DFT results

An As dopant on a S site (As_S) in orthorhombic Ag₂HgSiS₂Se₂ (Fmm2) (1 of 8 replaced) was studied in DFT-r2SCAN, where its lattice parameter a equals 8.167 Å, its cell length b equals 8.134 Å, its length of lattice vector c equals 11.66 Å, its average distance from the dopant site to its nearest neighbor equals 2.353 Å and its ΔV/V (per-atom volumes) equals 0.366 %.

Within vdW-DF2, a Zn dopant on an Al site (Zn_Al) (site 2 of 3) in monoclinic InAl₃P₄ (Pm) (1 of 12 replaced) (remark: doubtful: it includes the strain energy of another functional's geometry) is found to have a ΔE_sub of 1.81 eV.

Within SCAN+rVV10, a (110) thin film of Nb₂RuTe₄ (film thickness ~11 Å, plane indexed on the ordered lattice, Se replacing the outermost Te atoms) is found to have a computed energy band gap of 0.00 eV.

The (110) surface plane of tetragonal Ti₄TaRu₅ (P4/mmm) (t_film = 4.3 Å) was studied in DFT-PBEsol (remark: doubtful), where its mean density of states in a window of roughly ±0.2 eV centred on E_F equals 0.650 states/eV per atom.

Within DFT-HSE06, orthorhombic Ga₄AlP₂As₃ (Imm2) is found to have a computed largest gap near E_F of 1.971 eV and a computed energy gap between occupied and unoccupied states of 1.971 eV.

Within DFT-r2SCAN, the (001) surface of RuAl2 (I4/mmm) (12.6 Å film) is found to have an electron work function of 2.91 eV.

tetragonal TiPd₂Zn (I4/mmm) was studied in DFT-PBEsol, where its Voigt–Reuss–Hill shear modulus equals 64.83 GPa, its Young's modulus E in the Hill approximation equals 173.6 GPa, its elastic tensor component C11 equals 216.9 GPa, its elastic tensor component C12 equals 169.3 GPa, its elastic tensor component C13 equals 145.8 GPa and its elastic tensor component C33 equals 257.9 GPa.

tetragonal Nb₂VW (P4/mmm) was studied in DFT-r2SCAN (remark: not the ground state; doubtful), where its mean density of states in a window of roughly ±0.4 eV centred on E_F equals 1.211 states/eV per atom.

The (010) surface plane of orthorhombic SrN₆ (Fddd) (t_film = 14.4 Å) was studied in DFT-PBEsol, where its VBM depth below vacuum equals 5.64 eV.

Within PET-MAD-S 1.6+D3(BJ) (machine-learned potential), Lu3ScC2F4 (Cm) is found to have a mean atomic volume of 13.2 A^3/atom.

Within mBEEF, the (100) surface plane of monoclinic Bi₂Se₃ (P2₁/m) (t_film = 7.2 Å) (remark: doubtful: it includes the strain energy of another functional's geometry) is found to have a surface energy σ of 0.10 J m-2.

Within DFT-r2SCAN, a neutral vacancy on the In sublattice (V_In) (site 3 of 4) in monoclinic In₆N₅As (Cm) (relative to the pure elements, supercell of 36 atoms) (remark: doubtful: a label or description may not fit the structure that was computed) is found to have a defect formation energy of 2.30 eV.

Ta substituting for Yb in YbHg2 (P6/mmm) (1 in 12) was studied in DFT-r2SCAN (remark: doubtful: the average over energy may be far from the value at the Fermi level itself, and can even change the other way), where its mean density of states in a window of roughly ±0.4 eV centred on E_F equals 3.556 states/eV per atom.

Within DFT-PBEsol, orthorhombic Y₃Pt₂Si₃ (Cmcm) is found to have a mean density of states in a window of roughly ±0.4 eV centred on E_F of 0.432 states/eV per atom.

Within DFT-PBEsol, a neutral vacancy on the Zr sublattice (V_Zr) (14-fold site) in tetragonal Zr₃RuFe₂ (P4/mmm) (supercell of 24 atoms) (remark: doubtful: the average over energy may be far from the value at the Fermi level itself, and can even change the other way) is found to have a mean density of states in a window of roughly ±0.4 eV centred on E_F of 0.745 states/eV per atom.

Co2NiAl3 (P3m1) was studied in vdW-DF-cx, where its mean density of states in a window of roughly ±0.4 eV centred on E_F equals 0.714 states/eV per atom, its near-E_F spin polarization equals -36.10 % and its max. atomic spin moment m_s equals 1.256 Bohr magnetons.

A Nb dopant on a Mo site (Nb_Mo) (site 1 of 2) in orthorhombic Mo₂RhCo₅ (Amm2) (1 of 8 replaced) was studied in DFT-PBEsol, where its ΔE_sub equals -0.62 eV.

Within DFT-PBEsol, triclinic Ba₃SrSb₄H₄ (P1) is found to have a mean atomic volume of 26.7 A^3/atom.

The (110) surface of SrSb2 (P21/m) (12.7 Å film) was studied in DFT-PBEsol, where its computed energy band gap equals 0.00 eV.

Within SevenNet-0 (machine-learned potential), tetragonal In₂AsSb (P4/nmm) is found to have a ΔH_f of -0.01 eV per atom.

The (001) surface plane of monoclinic BaTeSe₂ (C2/c) (t_film = 3.6 Å) was studied in DFT-r2SCAN, where its EA equals 3.21 eV.

Within PBEsol+DMFT, trigonal Ba₃Hf₂VO₉ (P-3m1) is found to have a max. long-lived d moment (PM state) of 0.980 Bohr magnetons and a largest instantaneous d-shell magnetic moment of 1.527 Bohr magnetons.

Within DFT-PBEsol, the (110) surface of FeCo4 (I4/m) (8.8 Å film) is found to have a magnetization M of 1.90 μ_B/atom.

Within DFT-PBEsol, a (100) film of Fe7Ni3 (about 13 Å thick ({110} on the underlying cubic axes), with Ru for the outermost Fe) is found to have a magnetization M of 1.56 μ_B/atom.

Within PET-OMAD-S (machine-learned potential), a neutral vacancy on the Ga sublattice (V_Ga) in rhombohedral GaAlSe₃ (R3c) (relative to the pure elements, supercell of 30 atoms) is found to have a defect formation energy of 2.93 eV.

The (100) surface of AgAuCuSn (P21/m) (10.2 Å film) was studied in DFT-r2SCAN, where its computed energy band gap equals 0.00 eV.

tetragonal TmZnSn₂ (P4/nmm) was studied in vdW-DF2, where its magnetization M equals 0.31 μ_B/atom.

A Fe dopant on a Ni site (Fe_Ni) in half-Heusler ZrNiBi (1 of 8 replaced) was studied in DFT-r2SCAN, where its lattice parameter a equals 6.233 Å, its mean distance between the dopant and its 8 nearest neighbours equals 2.667 Å and its ΔV/V (per-atom volumes) equals -0.328 %.

tetragonal Ce₄Cu₄O₄Te₃S (I4mm) was studied in DFT-PBEsol, where its ΔH_f equals -1.83 eV per atom.

Within DFT-r2SCAN, a P dopant on a S site (P_S) (site 6 of 8) in monoclinic CdZn₇S₈ (Pm) (1 of 16 replaced) is found to have a lattice parameter a of 6.627 Å, a cell length b of 3.845 Å, a length of lattice vector c of 12.72 Å, a mean distance between the dopant and its 4 nearest neighbours of 2.356 Å and a ΔV/V (per-atom volumes) of -0.009 %.

A Sc dopant on a vanadium site (Sc_V) in orthorhombic TaWV₂Se₈ (Imm2) (1 of 4 replaced) was studied in rVV10, where its mean density of states in a window of roughly ±0.4 eV centred on E_F equals 0.585 states/eV per atom, its near-E_F spin polarization equals 19.91 %, its total magnetic moment per cell equals 2.417 Bohr magnetons and its max. atomic spin moment m_s equals 0.819 Bohr magnetons.

Within PBEsol+D3(BJ), a free-standing 2D crystal of monoclinic BiTe₂ (C2/m) (1 monolayer) (remark: doubtful: it includes the strain energy of another functional's geometry) is found to have a ΔH_f of 0.21 eV per atom.